First-principles data

H2SO4-promoted Si–N hydrolysis of the silicon nitride model cluster Si(OH)3-NHSiH3 in water, extra explicit H2O: 3, etchant: 1 mol/L, preassociated, mechanism: associative, path: alternative to lowest found | r2SCAN-D4/SMD//B3LYP-D4 (remark: this method missed its lab check; ωB97M-V's Si-N barriers are far below those from measured etch rates) | Gibbs energy barrier at 25 °C (largest rise from the reactants or any minimum reached first) 23.2 kJ/mol
Ge-Ge bond-breaking attack of OH⁻(aq) on the GeH2(GeH3)-GeH3 cluster model of germanium, no further explicit waters, etchant at 1 mol/L, an alternative to the lowest path found, direct path with no adduct | r2SCAN-D4/SMD//B3LYP-D4 (remark: this method missed its lab check; with so few waters the barrier may be far off; ωB97M-V's barriers for Ge and SiGe are far above those from measured etch rates) | Gibbs energy barrier at 25 °C (largest rise from the reactants or any minimum reached first) 61.0 kJ/mol
the aqueous cleavage of the Al-As bond of AlCl2(H2O)-AsH2 (a cluster model of AlAs) by HCl, 3 further explicit waters, etchant at 1 mol/L, its parts already together, a path on which the metal first binds the new group | r2SCAN-D4/SMD//B3LYP-D4 (remark: this method missed its lab check; the metal has fewer neighbors than in many solids, so may react far more easily than its film; the metal may hold too few waters; ωB97M-V's barriers on metals are below measured ones) | Gibbs energy barrier at 25 °C (largest rise from the reactants or any minimum reached first) 49.6 kJ/mol | log10 of the Eyring rate per bond in s⁻¹ (25 °C, 1 mol/L of preassociated etchant) 4.1
Ge–O bond cleavage in Ge(OH)-OGeOH (a cluster model of GeO) by OH⁻ in aqueous solution, 3 added explicit waters, c(etchant) = 1 mol/L, associative path instead of the lowest path located | PBE0-D3(BJ)/SMD//B3LYP-D4 (remark: this method missed its lab check; rough, as a constrained structure stands in for a saddle) | Gibbs energy barrier at 25 °C (largest rise from the reactants or any minimum reached first) 77.5 kJ/mol
aqueous-phase Si–N bond breaking by HF in silicon nitride modeled by the Si(OH)3-NH2 cluster, 1 extra explicit H2O, etchant concentration 1 mol/L, stepwise via adduct | PBE0-D3(BJ)/SMD//B3LYP-D4 (remark: this method missed its lab check; another of the molecules may react from a side branch more easily; ωB97M-V's Si-N barriers are far below those from measured etch rates) | Gibbs energy barrier at 25 °C (largest rise from the reactants or any minimum reached first) 28.1 kJ/mol | log10 of the Eyring rate per bond in s⁻¹ (25 °C, 1 mol/L of etchant) 7.9
Si-N cleavage by aqueous HO2⁻ (O-O bond preserved) in a Si(CH3)(NH2)2-NHSiH3 cluster representing SiCN, 3 additional explicit water molecules, 1 M etchant, associative mechanism | LC-ωPBE-D3(BJ)/SMD//B3LYP-D4 (remark: this method missed its lab check; ωB97M-V's Si-N barriers are far below those from measured etch rates) | Gibbs energy barrier at 25 °C (largest rise from the reactants or any minimum reached first) 65.9 kJ/mol | log10 of the Eyring rate per bond in s⁻¹ (25 °C, 1 mol/L of etchant) 1.2
H2O2-mediated Sn–O bond scission in the SnO2 model cluster Sn(OH)F2-OSn(OH)3 in water without cleavage of the etchant's O–O bond, explicit solvation by 3 further H2O, 1 mol dm⁻³ etchant, mechanism in which the metal first coordinates the new ligand | ωB97M-V/C-PCM//B3LYP-D4 (remark: this method missed its lab check; rough, as its top isn't a saddle; the metal has fewer neighbors than in many solids, so may react far more easily than its film; the metal may hold too few waters; ωB97M-V's barriers on metals are below measured ones; forms with a further bridge, which can be much lower, were left out) | Gibbs energy barrier at 25 °C (largest rise from the reactants or any minimum reached first, even off the path) 71.2 kJ/mol | log10 of the Eyring rate per bond in s⁻¹ (25 °C, 1 mol/L of etchant) 0.3
aqueous oxidation of a corner SiH-Si linkage in an H-terminated 10-atom Si cluster that represents the (111) surface, by H2O2 in the presence of NH3, stepwise oxidation by 1 molar preassociated etchant with 3 added explicit waters | PBE0-D3(BJ)/SMD//B3LYP-D4 (remark: this method missed its lab check) | Gibbs energy barrier at 25 °C (largest rise from the reactants or any minimum reached first) 67.9 kJ/mol | log10 of the Eyring rate per bond in s⁻¹ (25 °C, 1 mol/L of preassociated etchant) 0.9